First-principles data

With PW91, we obtain for SnSi3Ge4 (P-43m) (remark: doubtful: it includes the strain energy of another functional's geometry) an excess enthalpy over a mechanical mixture of F-43m SnGe and F-43m SiGe of 40.18 meV/atom.